| crystal | system | method | remark | adsorption energy of the intact molecule, negative when bound [eV] |
|---|---|---|---|---|
| bare Mo(110) surface | MoO2Cl2 adsorbed on a full inhibitor layer of CF3COOH (bound by CF3COOH → C2OF3* + O* + ½ H2; 3.9 per nm²), less one molecule per cell,, 1.54 nm² cell | optB88-vdW//r2SCAN+rVV10 | not checked against measurements | -1.96 |
| amorphous Si3N4 with 4.3 NH2 and 4.3 NH per 100 Å² of surface | HfCl4 adsorbed on a full inhibitor layer of acetic acid (bound by AcOH + NH2* → C2H3O2* + NH3; 4.3 per nm²), 1.16 nm² cell | r2SCAN+rVV10 | not checked against measurements; one patch of a glass that a learned potential made; the slab has a lower form | -1.80 |
| clean (100)-oriented TiN surface | tricarbonyl(2,3-dimethylbutadiene)ruthenium adsorbed on a full inhibitor layer of pyridine (bound by pyridine → C5H4N* + ½ H2; 4.5 per nm²), 1.78 nm² cell | optB88-vdW//r2SCAN+rVV10 | not checked against measurements; its electronic state is in doubt | -0.66 |
| bare Co(0001) surface | TiCl4 adsorbed, 0.84 nm² cell | RPBE//r2SCAN+rVV10 | not checked against measurements | -0.38 |
| Si(100)-(2×1), with one H on each dimer atom | (2,4-dimethylpentadienyl)(ethylcyclopentadienyl)ruthenium adsorbed, 1.18 nm² cell | ωB97M-V//r2SCAN+rVV10 | not checked against measurements; crowded by its periodic images | -0.78 |
| OH-terminated amorphous HfO2 (6.7 OH nm⁻²) | (cyclopentadienyl)tris(dimethylamido)hafnium adsorbed on a full inhibitor layer of pivalic acid (bound by tBuCOOH + OH* → C5H9O2* + H2O; 3.3 per nm²), less one molecule per cell,, 1.19 nm² cell | rev-vdW-DF2//r2SCAN+rVV10 | not checked against measurements; one patch of a glass that a learned potential made | -0.89 |
| OH-terminated amorphous SiO2 (4.1 OH nm⁻²) | MoF6 adsorbed on a full inhibitor layer of acetylacetone (enol) (bound by Hacac → C5H7O2* + H*; 0.7 per nm²), 1.45 nm² cell | HSE06-D3(BJ)//r2SCAN+rVV10 | not checked against measurements; one patch of a glass that a learned potential made; the slab has a lower form | -0.76 |
| bare Ru(0001) surface | tetrakis(tert-butoxo)hafnium adsorbed on a full inhibitor layer of aniline (bound by aniline → C6H6N* + ½ H2; 1.9 per nm²), 1.57 nm² cell | r2SCAN+rVV10 | not checked against measurements | -1.32 |
| AlN(0001) with 3/4 ML NH2 and 1/4 ML NH3 on the top-layer Al atoms | (1-ethyl-1,4-cyclohexadiene)(ethylbenzene)ruthenium adsorbed, 1.00 nm² cell | r2SCAN+rVV10 | not checked against measurements; crowded by its periodic images; the polar slab has an unscreened field | -0.91 |
| OH-terminated amorphous Al2O3 (7.2 OH nm⁻²) | MoOCl4 adsorbed on a full inhibitor layer of acetic acid (bound by AcOH + OH* → C2H3O2* + H2O; 5.4 per nm²), less one molecule per cell,, 1.11 nm² cell | optB88-vdW//r2SCAN+rVV10 | not checked against measurements; includes a rearrangement of the surface; one patch of a glass that a learned potential made; the reference layer relaxed to a lower form; the slab has a lower form | -0.99 |
| amorphous Si2N2O with 1.7 NH2, 3.4 OH and 3.4 NH per nm² | SnCl4 adsorbed, 1.18 nm² cell | r2SCAN+rVV10 | not checked against measurements; one patch of a glass that a learned potential made; the slab has a lower form | -1.39 |
| bare Cu(111) surface | tetrakis(dimethylamido)hafnium adsorbed on a full inhibitor layer of methanesulfonic acid (bound by MeSO3H → CH3SO3* + ½ H2; 5.4 per nm²), 1.48 nm² cell | optB88-vdW//r2SCAN+rVV10 | not checked against measurements; the reference layer relaxed to a lower form | -0.83 |
| bare W(110) surface | ZrCl4 adsorbed on a full inhibitor layer of aniline (bound by aniline → C6H6N* + ½ H2; 2.0 per nm²), 1.48 nm² cell | rev-vdW-DF2//r2SCAN+rVV10 | not checked against measurements; the reference layer relaxed to a lower form | -2.06 |
| amorphous MoO3, OH coverage 4.1 nm⁻² (native MoOx model) | MoCl5 adsorbed on a full inhibitor layer of ethanol (bound by EtOH + OH* → C2H5O* + H2O; 3.4 per nm²), less one molecule per cell,, 1.46 nm² cell | r2SCAN+rVV10 | not checked against measurements; one patch of a glass that a learned potential made | -1.62 |
| hydroxylated m-ZrO2(-111) with 4.5 bridging OH/nm² | tetrakis(ethylmethylamido)hafnium adsorbed, 1.33 nm² cell | optB88-vdW//r2SCAN+rVV10 | not checked against measurements; includes a rearrangement of the surface | -2.22 |
| (0001) surface of wurtzite CoO bearing 5.7 bridging OH groups per square nanometre, representing cobalt native oxide | MoO2Cl2 adsorbed on a full inhibitor layer of acetic acid (bound by AcOH + OH* → C2H3O2* + H2O; 5.7 per nm²), less one molecule per cell,, 1.40 nm² cell | optB88-vdW//r2SCAN+rVV10 | not checked against measurements; includes a rearrangement of the surface; this method nearly closes the oxide's gap | -1.87 |